First-principles data

NH3-assisted reaction of H2O with Si(OSiH3)3-F (a fluorinated SiO2 model cluster) that breaks the Si-F bond in aqueous solution, with 3 extra explicit water molecules and 1 M etchant, via an associative route other than the lowest route identified by ωB97M-V/C-PCM//B3LYP-D4 (remark: this method missed its lab check) → effective activation Gibbs energy at 25 °C (maximum rise above the lowest preceding minimum, reactants included) 59.5 kJ/mol